[DFT-r2SCAN] a-InGaZnO4 model prepared by cooling at 270 K/ps, O atom (bonded to 1 In, 2 Ga and 1 Zn at 1.94 to 2.26 Å), defect-free, quenched sample 4 (remark: such values missed their lab check; a learned potential made the glass): oxygen-17 quadrupolar coupling C_Q = -2.07 MHz, quadrupole asymmetry parameter η = 0.18